Calculated properties

O interstitial near the Al2O3/Al0.25Ga0.75N(0001) interface, 3.8 Å into the amorphous Al2O3 from interface 1, the Ga face, (0001), of Al0.25Ga0.75N against Al2O3, bonded to 2 Al + 1 O at charge 0, bonded to 3 Al at charge -2 / HISS (remark: one site in one model; the same calculation in HSE06 missed its lab check) / ε(0/-2) − E_VBM, Al0.25Ga0.75N: 1.93 eV
an N vacancy with added 2 H near the interface of Si3N4 on the polar faces of Al0.25Ga0.75N, 1.4 Å into the Al0.25Ga0.75N from interface 1, the metal face, (0001), of Al0.25Ga0.75N against Si3N4 / HISS (remark: one site in one model; the passivant doesn't stay bonded at the defect; its depth differs with its charge; the same calculation in HSE06 missed its lab check) / ε(+3/+1) − E_VBM, Al0.25Ga0.75N: 2.57 eV